{"formula": "gas-phase dissociative ionization e⁻ + AgCl(CNMe) → AgCl + CNMe⁺ + 2 e⁻", "case": "CNMe: methyl isocyanide", "xc": "B2GP-PLYP-D3(BJ)//ωB97X-D3(BJ)", "remark": "not checked against measurements", "thermodynamic threshold energy at 0 K [eV]": 13.01}
{"formula": "gas-phase dissociative ionization e⁻ + ZnMe(nBu) → Zn(nBu) + CH3⁺ + 2 e⁻", "xc": "ωB97M-V//ωB97X-D3(BJ)", "remark": "not checked against measurements", "thermodynamic threshold energy at 0 K [eV]": 12.88}
{"formula": "gas-phase electron-impact dissociative ionization PH2(NCO) + e⁻ → NCO⁺ + PH2 + 2e⁻", "xc": "PBE0-D3(BJ)//ωB97X-D3(BJ)", "remark": "not checked against measurements", "thermodynamic threshold energy at 0 K [eV]": 15.27}
{"formula": "the gas-phase ion-pair formation e⁻ + InCl(OH)2 → InCl(OH)⁺ + OH⁻ + e⁻", "xc": "B2GP-PLYP-D3(BJ)//ωB97X-D3(BJ)", "remark": "not checked against measurements", "thermodynamic threshold energy at 0 K [eV]": 9.66}
{"formula": "gas-phase dissociative ionization e⁻ + Hf(CH2Ph)Cl3 → HfCl3⁺ + CH2Ph + 2 e⁻", "xc": "r²SCAN-D4//ωB97X-D3(BJ)", "remark": "not checked against measurements", "thermodynamic threshold energy at 0 K [eV]": 10.57}
{"formula": "the gas-phase ion-pair formation e⁻ + C2H5 → C2H4⁺ + H⁻ + e⁻", "case": "parent molecule: ethyl radical", "xc": "r²SCAN-D4//ωB97X-D3(BJ)", "remark": "not checked against measurements", "thermodynamic threshold energy at 0 K [eV]": 11.25}
{"formula": "gas-phase dissociative ionization e⁻ + ZrCl4(SMe2) → ZrCl3(SMe2)⁺ + Cl + 2 e⁻", "xc": "r²SCAN-D4//ωB97X-D3(BJ)", "remark": "not checked against measurements", "thermodynamic threshold energy at 0 K [eV]": 10.81}
{"formula": "gas-phase dissociative ionization e⁻ + GeH(OMe) → GeH + OCH3⁺ (rearranged) + 2 e⁻", "xc": "r²SCAN-D4//ωB97X-D3(BJ)", "remark": "not checked against measurements", "thermodynamic threshold energy at 0 K [eV]": 11.06}